Calculated properties

trigonal MoZrSe3Te in P3m1, trigonal
functional: BEEF-vdW
average DOS within approximately ±0.2 eV of the Fermi level: 0.416 states/eV per atom

orthorhombic Cu5Nb in Cmmm, orthorhombic
functional: HSE12s
average DOS within approximately ±0.2 eV of the Fermi level: 0.281 states/eV per atom

tetragonal NiMn2Cr in P4/mmm, tetragonal, [100] axis strained uniaxially by +1.5%
functional: PBEsol+SOC
remark: doubtful
average DOS within approximately ±0.2 eV of the Fermi level: 0.907 states/eV per atom
largest on-site spin moment: 3.170 μB
maximum absolute local orbital moment: 0.052 μB

trigonal ordered In0.25Ga0.75P0.5Sb0.5 in P3m1, trigonal, (0001) biaxial strain, ε = -1.5%
functional: rMS-RPBEl
average DOS within approximately ±0.2 eV of the Fermi level: 0.032 states/eV per atom